Be4SO3 in Cm
functional: PBEsol
enthalpy of formation: -2.13 eV atom⁻¹

Y3TiRu4 in P4/mmm
functional: TM
enthalpy of formation: -0.30 eV atom⁻¹

BaMg4La in F-43m
functional: LAK
enthalpy of formation: -0.10 eV atom⁻¹

NbCo2B2 in I4/mmm
functional: r²SCAN+rVV10
enthalpy of formation: -0.51 eV atom⁻¹

Cu2InScSe3S in P1
functional: LDA
remark: doubtful: it includes the strain energy of another functional's geometry
enthalpy of formation: -0.71 eV atom⁻¹

Ag3AuSn in Cm
functional: r²SCAN+rVV10
remark: doubtful: it includes the strain energy of another functional's geometry
enthalpy of formation: -0.04 eV atom⁻¹

BaIr2Cu in R3m
functional: vdW-DF-C09
remark: doubtful: it includes the strain energy of another functional's geometry
enthalpy of formation: -0.04 eV atom⁻¹

CsAgSn2O3 in C2
functional: PBEsol
enthalpy of formation: -1.02 eV atom⁻¹